Calculated properties

crystal, symmetry, system, method, remark, result
In2Ge, P3m1, -, DFT-r2SCAN, -, volume 26.2 Å³/atom
Zn3O2S, P2_1, -, r2SCAN+rVV10, -, calculated least direct gap 1.68 eV
V4SiCO8, P-1, -, r2SCAN+U, -, largest atomic moment 0.89 μB; magnetisation 0.14 T; lead of parallel spins over the best other order -53.6 meV per magnetic atom
Tc3Sn, Pmmn, -, DFT-r2SCAN, -, volume 15.6 Å³/atom
Sr2NbMoO6, P4/mcc, -, DFT-HSE06, -, calculated least direct gap 1.33 eV
CuZn3O3, Pmm2, -, DFT-r2SCAN, -, energy above competing phases 55 meV/atom; cohesive energy 3.75 eV/atom; states at Fermi level 0.07 per eV per atom
Nb5Si3, P63/mcm, (10-11) surface, DFT-r2SCAN, -, surface energy 2.35 J/m2
Mo3Co2C, P4132, -, DFT-r2SCAN, the magnetic order is undecided, net moment 0.53 μB/atom
Zn2AuSbO6, Pmna, -, r2SCAN+rVV10, -, net moment 0.00 μB/atom
Mg2Sc2Se5, P2/m, -, r2SCAN+rVV10, -, energy of formation -1.75 eV/atom
FeGa2S5, Pnnm, -, r2SCAN+rVV10, -, density 3.91 g/cm³; energy above competing phases 140 meV/atom; cohesive energy 3.88 eV/atom
TiVMn2, Fm-3m, -, DFT-r2SCAN, -, shear modulus 55 GPa; Young's modulus 133 GPa
Mn5Ir2Ga, P-4m2, -, DFT-r2SCAN, -, magnetisation μ0M in r2SCAN 0.44 T; self-consistent anisotropy field in r2SCAN 49.1 T; self-consistent bound on the energy product in r2SCAN 38 kJ/m³; self-consistent magnetic hardness κ in r2SCAN 7.47
ScIrO4, P2_1/c, -, DFT-HSE06, -, calculated least direct gap 1.34 eV
HfMn, Pm-3m, (210) surface plane, DFT-r2SCAN, perhaps lowered by a distortion, surface energy 1.71 J/m2
LiMnF3, R3c, -, r2SCAN+U, -, bulk modulus 62 GPa